Computed values

orthorhombic BeIrMo (#62) by r²SCAN => net magnetic moment μ 0.00 Bohr magnetons per atom
rhombohedral Be$_{3}$CoIr$_{3}$ (#148) by r²SCAN => net magnetic moment μ 0.34 Bohr magnetons per atom